Simulation summary

When SrSnSb (Cmcm) is calculated with r2SCAN+rVV10, the zz component of the Sb electric-field-gradient tensor in its principal axis system is -22.1 ×10²¹ V/m², the EFG asymmetry parameter η at the Sb site is 0.12, the abs(C_Q) for Sb is 291 MHz and the highest Sb NQR frequency is 87.0 MHz.